| Crystal | Case | Method | Remark | Dissociation energy D_0 [eV] |
|---|---|---|---|---|
| the gas-phase dissociation W(CO)5(PMe3)⁻ → W(CO)4(PMe3)⁻ + CO | - | ωB97M-V//ωB97X-D3(BJ) | not checked against measurements; more diffuse functions might bind the anion more | 0.43 |
| the gas-phase dissociation VO(OEt)3⁺ → V(OEt)3 + O⁺ | - | ωB97M-V//ωB97X-D3(BJ) | not checked against measurements | 10.39 |
| gas-phase dissociation NbF5(SMe2)⁻ → NbF4(SMe2)⁻ (as loosely held pieces) + F | - | ωB97M-V//ωB97X-D3(BJ) | not checked against measurements | 5.78 |
| gas-phase dissociation Sn(iPr)(NMe2)2⁺ → Sn(iPr)(NMe2) + NMe2⁺ (rearranged) | - | ωB97M-V//ωB97X-D3(BJ) | not checked against measurements | 0.89 |
| gas-phase dissociation MoO2(NH2)(iPr-amd)⁻ → MoO2(iPr-amd) + NH2⁻ | iPr-amd: N,N'-diisopropylacetamidinato | ωB97M-V//ωB97X-D3(BJ) | not checked against measurements | 3.10 |
| gas-phase dissociation Co(CO)(NO)(NMe3)⁻ → Co(CO)(NMe3) + NO⁻ | - | ωB97M-V//ωB97X-D3(BJ) | not checked against measurements; spin-contaminated | 1.92 |
| gas-phase dissociation YCl2(OtBu)⁺ → YCl2⁺ + OtBu | - | ωB97M-V//ωB97X-D3(BJ) | not checked against measurements | 2.45 |
| gas-phase dissociation V(NMe2)⁺ → V + NMe2⁺ (rearranged) | - | ωB97M-V//ωB97X-D3(BJ) | not checked against measurements; a ground state's spin is unsure | 2.46 |
| gas-phase loss of GeH3⁺ from rearranged Zr(GeH3)Cl3⁺, leaving neutral ZrCl3 | - | ωB97M-V//ωB97X-D3(BJ) | not checked against measurements | 1.32 |
| gas-phase dissociation GeCl(NMe2)⁺ → GeCl + NMe2⁺ (rearranged) | - | ωB97M-V//ωB97X-D3(BJ) | not checked against measurements | 0.70 |
| fragmentation of gaseous WCl5(NiPr2)⁺ to WCl4(NiPr2)⁺ and a neutral Cl atom | - | ωB97M-V//ωB97X-D3(BJ) | not checked against measurements; the ion is at best metastable | 0.82 |
| gas-phase dissociation Cr(CO)4(NMe3)⁺ → Cr(CO)3(NMe3)⁺ + CO | - | ωB97M-V//ωB97X-D3(BJ) | not checked against measurements; far from the other functionals; the double hybrid and the other functionals disagree; a ground state's spin is unsure | 0.53 |